Simulation summary

lithium thallium osmium oxide LiTlOs<sub>2</sub>O<sub>8</sub> [No. 12]
functional: r²SCAN
2p orbital population per O atom (occupied states): 4.7
DOS-weighted average of E − E<sub>F</sub> over occupied O 2p states: -4.99 eV

nickel gold phosphide Ni<sub>3</sub>AuP<sub>8</sub> [No. 148]
functional: r²SCAN
3d orbital population per Ni atom (occupied states): 8.7
DOS-weighted average of E − E<sub>F</sub> over occupied Ni 3d states: -3.52 eV
5d orbital population per Au atom (occupied states): 9.1
DOS-weighted average of E − E<sub>F</sub> over occupied Au 5d states: -6.65 eV
3p orbital population per P atom (occupied states): 3.5
DOS-weighted average of E − E<sub>F</sub> over occupied P 3p states: -4.59 eV

rubidium magnesium actinium bromide RbMgAcBr<sub>6</sub> [No. 163]
functional: r2SCAN+rVV10
4p orbital population per Rb atom (occupied states): 6.0
Rb 4p-band center vs. VBM (occupied states): -8.69 eV
6d orbital population per Ac atom (occupied states): 1.6
5f orbital population per Ac atom (occupied states): 0.4
Ac 5f-band center vs. VBM (occupied states): -0.71 eV
4p orbital population per Br atom (occupied states): 5.5

bismuth cobalt platinum oxide Bi<sub>2</sub>CoPtO<sub>8</sub> [No. 65]
functional: r2SCAN+U
6s orbital population per Bi atom (occupied states): 1.1
DOS-weighted average of E − E<sub>F</sub> over occupied Bi 6s states: -9.89 eV
6p orbital population per Bi atom (occupied states): 1.1
DOS-weighted average of E − E<sub>F</sub> over occupied Bi 6p states: -5.21 eV
3d orbital population per Co atom (occupied states): 7.1
DOS-weighted average of E − E<sub>F</sub> over occupied Co 3d states: -2.90 eV

barium calcium manganese sulfide BaCaMnS<sub>3</sub> [No. 62]
functional: r²SCAN
5p orbital population per Ba atom (occupied states): 6.0
Ba 5p-band center vs. VBM (occupied states): -12.55 eV
3d orbital population per Mn atom (occupied states): 5.4
Mn 3d-band center vs. VBM (occupied states): -2.38 eV
3p orbital population per S atom (occupied states): 5.3
S 3p-band center vs. VBM (occupied states): -2.35 eV

Sn<sub>6</sub>TaOF<sub>15</sub> [No. 9]
functional: r²SCAN
2p orbital population per O atom (occupied states): 4.8
O 2p-band center vs. VBM (occupied states): -2.97 eV
2p orbital population per F atom (occupied states): 5.6
F 2p-band center vs. VBM (occupied states): -4.18 eV

MgInBi<sub>2</sub> intermetallic [No. 123]
functional: r2SCAN+rVV10
5s orbital population per In atom (occupied states): 1.6
DOS-weighted average of E − E<sub>F</sub> over occupied In 5s states: -4.32 eV
5p orbital population per In atom (occupied states): 1.4
6s orbital population per Bi atom (occupied states): 1.9
DOS-weighted average of E − E<sub>F</sub> over occupied Bi 6s states: -11.01 eV
6p orbital population per Bi atom (occupied states): 3.6

K<sub>2</sub>TiSi<sub>6</sub>O<sub>15</sub> [No. 4]
functional: r²SCAN
2p orbital population per O atom (occupied states): 5.2
O 2p-band center vs. VBM (occupied states): -2.80 eV

CrMnAs [P4/nmm]
functional: r²SCAN
3d orbital population per Cr atom (occupied states): 5.1
DOS-weighted average of E − E<sub>F</sub> over occupied Cr 3d states: -2.48 eV
3d orbital population per Mn atom (occupied states): 5.5
DOS-weighted average of E − E<sub>F</sub> over occupied Mn 3d states: -3.74 eV
4s orbital population per As atom (occupied states): 1.6
DOS-weighted average of E − E<sub>F</sub> over occupied As 4s states: -12.28 eV

ZrRh<sub>6</sub>In<sub>5</sub> intermetallic [No. 65]
functional: r²SCAN
5p orbital population per In atom (occupied states): 2.0
DOS-weighted average of E − E<sub>F</sub> over occupied In 5p states: -4.04 eV

MnNiRh2 [P4/mmm]
functional: r²SCAN
3d orbital population per Mn atom (occupied states): 5.5
DOS-weighted average of E − E<sub>F</sub> over occupied Mn 3d states: -2.78 eV
3d orbital population per Ni atom (occupied states): 8.8
DOS-weighted average of E − E<sub>F</sub> over occupied Ni 3d states: -1.88 eV
4d orbital population per Rh atom (occupied states): 8.3
DOS-weighted average of E − E<sub>F</sub> over occupied Rh 4d states: -2.85 eV

zirconium niobium telluride ZrNb<sub>2</sub>Te<sub>6</sub> [No. 12]
functional: r2SCAN+rVV10
4d orbital population per Zr atom (occupied states): 3.1
DOS-weighted average of E − E<sub>F</sub> over occupied Zr 4d states: -2.40 eV
4d orbital population per Nb atom (occupied states): 4.2
DOS-weighted average of E − E<sub>F</sub> over occupied Nb 4d states: -2.47 eV
5s orbital population per Te atom (occupied states): 1.8
DOS-weighted average of E − E<sub>F</sub> over occupied Te 5s states: -11.23 eV